DFT results

We ran mTASK on ordered GeS0.2Te0.8 [No. 166] and found that its strong-absorption onset (α = 10 μm⁻¹) is 0.729 eV, its reflectivity R(λ = 589 nm) is 75.76 %, its refractive index at 589 nm is 4.533, its extinction coefficient k at 589 nm is 6.647, its refractive index at 193 nm is 0.504 and its extinction coefficient k at 193 nm is 1.371.
When yttrium trichloride [No. 59] is calculated with mBJ, the strong-absorption onset (α = 10 μm⁻¹) is 5.532 eV, the reflectivity R(λ = 589 nm) is 7.254 %, the refractive index at 589 nm is 1.737, the extinction coefficient k at 589 nm is 0.000, the refractive index at 193 nm is 2.329 and the extinction coefficient k at 193 nm is 0.244.
We ran r2SCANh on 4H-germanium (+1.5% shear, axes [11-20] and [1-100]) and found that its strong-absorption onset (α = 10 μm⁻¹) is 2.159 eV, its extinction coefficient k at 589 nm is 0.408, its refractive index at 193 nm is 1.295 and its extinction coefficient k at 193 nm is 2.968. In the lab, unstrained Ge (diamond, Fd-3m) shows a refractive index of 4 (298 K).
When antifluorite dimagnesium germanide (+2% strain along [001], no Poisson relaxation) is calculated with DFT (LDA), the strong-absorption onset (α = 10 μm⁻¹) is 1.494 eV, the reflectivity R(λ = 589 nm) is 53.09 %, the refractive index at 589 nm is 5.966, the extinction coefficient k at 589 nm is 1.532, the refractive index at 193 nm is 0.391 and the extinction coefficient k at 193 nm is 2.052. In the lab, unstrained Mg2Ge (Fm-3m) shows a refractive index of 3.9 (at 550 nm, approximate value).
When KAlSe2 [No. 140] (biaxial ε∥ = +1.2%, (001) plane) is calculated with DFT-r2SCAN, the strong-absorption onset (α = 10 μm⁻¹) is 4.400 eV, the reflectivity R(λ = 589 nm) is 15.18 %, the refractive index at 589 nm is 2.277, the extinction coefficient k at 589 nm is 0.000, the refractive index at 193 nm is 2.663 and the extinction coefficient k at 193 nm is 1.931.
When MgZnC [No. 131] is calculated with DFT-r2SCAN, the strong-absorption onset (α = 10 μm⁻¹) is 2.000 eV, the reflectivity R(λ = 589 nm) is 33.48 %, the refractive index at 589 nm is 3.651, the extinction coefficient k at 589 nm is 0.565, the refractive index at 193 nm is 2.142 and the extinction coefficient k at 193 nm is 2.265.
We ran r2SCAN+rVV10 on C3H3BrO2 [No. 36] (at p = 2 GPa) and found that its strong-absorption onset (α = 10 μm⁻¹) is 3.170 eV, its reflectivity R(λ = 589 nm) is 12.02 %, its refractive index at 589 nm is 2.062, its extinction coefficient k at 589 nm is 0.000, its refractive index at 193 nm is 1.794 and its extinction coefficient k at 193 nm is 0.875.
We ran M05-2X on InSbSSe2 [P3m1] (+1% uniaxial strain along [11-20], other dimensions held) and found that its strong-absorption onset (α = 10 μm⁻¹) is 3.628 eV, its reflectivity R(λ = 589 nm) is 27.11 %, its refractive index at 589 nm is 3.173, its extinction coefficient k at 589 nm is 0.000, its refractive index at 193 nm is 2.319 and its extinction coefficient k at 193 nm is 3.423.
We ran DFT-HSE06 on ordered Mg0.5Hg0.25Zn0.25S [No. 8] (+3% biaxial (010) strain at constant perpendicular cell length) and found that its strong-absorption onset (α = 10 μm⁻¹) is 3.371 eV, its reflectivity R(λ = 589 nm) is 16.63 %, its refractive index at 589 nm is 2.377, its extinction coefficient k at 589 nm is 0.010, its refractive index at 193 nm is 2.717 and its extinction coefficient k at 193 nm is 1.025.
When SrCa4MgO6 [No. 12] is calculated with DFT-PBEsol, the strong-absorption onset (α = 10 μm⁻¹) is 4.223 eV, the reflectivity R(λ = 589 nm) is 11.82 %, the refractive index at 589 nm is 2.048, the extinction coefficient k at 589 nm is 0.000, the refractive index at 193 nm is 2.248 and the extinction coefficient k at 193 nm is 0.716.
We ran HSE12 on Ta3SBr7 [No. 8] (uniaxial strain ε = -3% along [010]) and found that its strong-absorption onset (α = 10 μm⁻¹) is 1.972 eV, its reflectivity R(λ = 589 nm) is 25.25 %, its refractive index at 589 nm is 2.726, its extinction coefficient k at 589 nm is 0.839, its refractive index at 193 nm is 2.288 and its extinction coefficient k at 193 nm is 0.792.
We ran LAK on Li3AsO4 [P-43n] (+1.5% biaxial strain in the (001) plane) and found that its strong-absorption onset (α = 10 μm⁻¹) is 5.920 eV, its reflectivity R(λ = 589 nm) is 6.667 %, its refractive index at 589 nm is 1.696, its extinction coefficient k at 589 nm is 0.000, its refractive index at 193 nm is 2.039 and its extinction coefficient k at 193 nm is 0.266.